| Formula | Space group | Method | Result | expt. |
|---|---|---|---|---|
| Ba₅W₂N₇ | P1̄ | r2SCAN | electronic part of the relative permittivity (εel) 5.67; lowest optical phonon frequency ω_opt(Γ) 54 cm-1; highest Γ-point phonon frequency including LO–TO splitting 878 cm-1; lowest IR-active phonon frequency 59 cm-1; birefringence in the static limit 0.626 | - |
| CuZn2GaS4 | I-42m | r2SCANh | electronic part of the relative permittivity (εel) 5.82; lowest optical phonon frequency ω_opt(Γ) 88 cm-1; highest Γ-point phonon frequency including LO–TO splitting 386 cm-1 | - |
| RaSrZr₂O₆ | P4/mmm | r2SCANh | electronic part of the relative permittivity (εel) 4.19; lowest optical phonon frequency ω_opt(Γ) 9 cm-1; highest Γ-point phonon frequency including LO–TO splitting 804 cm-1 | - |
| LiGaS₂ | Pna2₁ | r2SCAN | electronic part of the relative permittivity (εel) 4.54; lowest optical phonon frequency ω_opt(Γ) 79 cm-1; highest Γ-point phonon frequency including LO–TO splitting 442 cm-1; average frequency of the IR-active modes 270 cm-1 | - |
| CaInO(BO₃) | Pnma | r2SCAN | electronic part of the relative permittivity (εel) 3.28; lowest optical phonon frequency ω_opt(Γ) 57 cm-1; highest Γ-point phonon frequency including LO–TO splitting 1366 cm-1 | - |
| Sr6YAl(BO3)6 | R-3 | r2SCAN | electronic part of the relative permittivity (εel) 3.01; lowest optical phonon frequency ω_opt(Γ) 96 cm-1; highest Γ-point phonon frequency including LO–TO splitting 1355 cm-1; average frequency of the IR-active modes 173 cm-1 | - |
| MgO | F4̄3m | r2SCAN | electronic part of the relative permittivity (εel) 2.85; lowest optical phonon frequency ω_opt(Γ) 512 cm-1; highest Γ-point phonon frequency including LO–TO splitting 717 cm-1 | MgO (NaCl type, Fm-3m): electronic permittivity = 2.95 (infrared reflectivity oscillator fit) |
| Ga3SiCN3 | Pmn21 | r2SCAN | electronic part of the relative permittivity (εel) 5.64; lowest optical phonon frequency ω_opt(Γ) 113 cm-1; highest Γ-point phonon frequency including LO–TO splitting 880 cm-1; average frequency of the IR-active modes 571 cm-1 | - |
| BaMo₃O₁₀ | P2₁/c | r2SCAN+U | electronic part of the relative permittivity (εel) 4.35; wavenumber of the softest optical phonon 40 cm-1; highest Γ-point phonon frequency including LO–TO splitting 1004 cm-1; Reststrahlen band width (Re ε < 0) within 770–1250 cm⁻¹ 0 cm-1 | - |
| Na₂CuP | Cmcm | r2SCAN | electronic part of the relative permittivity (εel) 8.89 | - |
| RbNaO | P4/nmm | r2SCAN | electronic part of the relative permittivity (εel) 3.11; lowest optical phonon frequency ω_opt(Γ) 80 cm-1; highest Γ-point phonon frequency including LO–TO splitting 395 cm-1; lowest IR-active phonon frequency 80 cm-1; birefringence in the static limit 0.428 | - |
| KHoW2O8 | C2/c | HSE06 | electronic part of the relative permittivity (εel) 3.82; lowest optical phonon frequency ω_opt(Γ) 66 cm-1; highest Γ-point phonon frequency including LO–TO splitting 968 cm-1 | - |
| SrZrGeO₅ | C2/c | r2SCAN | electronic part of the relative permittivity (εel) 3.60; lowest optical phonon frequency ω_opt(Γ) 52 cm-1; highest Γ-point phonon frequency including LO–TO splitting 852 cm-1; lowest IR-active phonon frequency 53 cm-1; birefringence in the static limit 1.724 | - |
| Hf₂ZrGeO₈ | I4̄2m | r2SCAN | electronic part of the relative permittivity (εel) 4.61; wavenumber of the softest optical phonon 88 cm-1; highest Γ-point phonon frequency including LO–TO splitting 795 cm-1 | - |
| BaBPO5 | P3221 | PBE0 | electronic part of the relative permittivity (εel) 2.69; lowest optical phonon frequency ω_opt(Γ) 84 cm-1; highest Γ-point phonon frequency including LO–TO splitting 1266 cm-1 | - |
| cubic BaSnO3 | Pm-3m | r2SCAN | electronic part of the relative permittivity (εel) 4.35; lowest optical phonon frequency ω_opt(Γ) 132 cm-1; highest Γ-point phonon frequency including LO–TO splitting 710 cm-1; average frequency of the IR-active modes 183 cm-1 | electronic permittivity = 3.3 (cubic perovskite, single crystal) |